We ran r²SCAN on Au4Cd (I4/m, #87) and found that its total magnetic moment per atom is 0.00 μ_B/atom.
We ran r²SCAN on TiBe2B4 (Immm) and found that its total magnetic moment per atom is 0.00 μ_B/atom.
When ScCuBe4 (P6222, #180) is calculated with r²SCAN, the total magnetic moment per atom is 0.00 μ_B/atom.
When potassium tetrabromoplatinate(II) (P4/mmm, #123) is calculated with r2SCAN+rVV10, the total magnetic moment per atom is 0.00 μ_B/atom.
When ZrPtSi (Pnma) is calculated with r²SCAN, the total magnetic moment per atom is 0.00 μ_B/atom.
We ran r2SCAN+rVV10 on Zn(IO3)Cl (R3) and found that its total magnetic moment per atom is 0.00 μ_B/atom.
We ran r²SCAN on Pd5GaPb (P4/mmm, #123) and found that its total magnetic moment per atom is 0.00 μ_B/atom.
When Zr4MoSb (P-3m1, #164) is calculated with r²SCAN, the total magnetic moment per atom is 0.38 μ_B/atom.
When BeTh(BO3)2 (C2/c, #15) is calculated with r²SCAN, the total magnetic moment per atom is 0.00 μ_B/atom.
We ran r2SCAN+U on Li6AlCrO4F4 (R3m, #160) (remark: the magnetic order is undecided) and found that its total magnetic moment per atom is 0.00 μ_B/atom.
When CaMgTl2 (Fm-3m) is calculated with r²SCAN, the total magnetic moment per atom is 0.00 μ_B/atom.
When K2(NO3)I (R3m, #160) is calculated with r²SCAN, the total magnetic moment per atom is 0.00 μ_B/atom.
When In2ZrSi3O9 (P63/m, #176) is calculated with HSE, the total magnetic moment per atom is 0.00 μ_B/atom.
We ran r2SCAN+rVV10 on Tl2PdCl4 (P4/mmm, #123) and found that its total magnetic moment per atom is 0.00 μ_B/atom.
We ran r2SCAN+rVV10 on KTlBi2S4 (Imma, #74) and found that its total magnetic moment per atom is 0.00 μ_B/atom.
We ran r²SCAN on PaCuP2 (P3m1, #156) and found that its total magnetic moment per atom is 0.00 μ_B/atom.